Simulation summary

HSE06 predicts that the (100) surface of tetragonal Ni₂ZrSi₂ (space group I4/mmm, No. 139) (7.5-Å-thick slab) has a theoretical band gap of 0.00 eV.
sX-LDA gives orthorhombic BiLaO₂IBr (space group Imm2, No. 44) a theoretical band gap of 2.46 eV.
r²SCAN predicts that a neutral Mn vacancy in MnIr3Al2 (space group P4/mmm) (24-atom cell) has a largest shift of a host atom of 0.091 Å.
PET-MAD-S 1.6 (machine-learned potential) gives neutral interstitial Cd (Cdᵢ) in cubic CdFrCl₃ (space group Pm-3m, No. 221) (supercell size: 40 atoms, reference: pure elements) a defect formation energy of 3.03 eV.
PBEsol gives a P substitutional on As (PAs) (6-fold site) in monoclinic BaAs₂O₆ (space group C2/c, No. 15) (1/8 substitution) a theoretical widest gap near the Fermi level of 3.178 eV and a theoretical gap between filled and empty levels of 3.178 eV.
r²SCAN predicts that SnSi4C3Ge2 (space group Imm2) has a density of states within about 0.2 eV of the Fermi level of 0.144 states/eV per atom.
HSE06 gives a neutral H interstitial in NbWMo2 (space group P4/mmm) (32-atom cell, from the pure elements) (remark: doubtful: it includes the strain energy of another functional's geometry) a defect formation energy of 0.12 eV.
r²SCAN gives AgZn4 (space group C2/m) a lattice constant a of 9.074 Å, a lattice constant b of 2.815 Å, a lattice constant c of 6.622 Å, a density of 8.315 g/cm³, a mean distance to the nearest neighbour of 2.682 Å and a β of the conventional cell of 119.3 °.
PBEsol predicts that the (11-20) surface of hexagonal NiRu₃Mo₂ (space group P-6m2, No. 187) (5.4-Å-thick slab) has a density of states within about 0.2 eV of the Fermi level of 1.426 states/eV per atom and a largest spin moment on one atom of 0.000 μB.
LDA predicts that the (100) surface of monoclinic NiIrY₂ (space group P2₁/m, No. 11) (15.6-Å-thick slab) has a density of states within about 0.2 eV of the Fermi level of 0.609 states/eV per atom.
PBEsol gives the (11-20) surface of hexagonal ScFrSe₂ (space group P6₃/mmc, No. 194) (8.0-Å-thick slab) an ionization potential of 4.12 eV.
LDA gives the (10-10) surface of hexagonal AgMg₃Ca₂ (space group P6₃/mmc, No. 194) (15.8-Å-thick slab) a density of states within about 0.2 eV of the Fermi level of 0.749 states/eV per atom.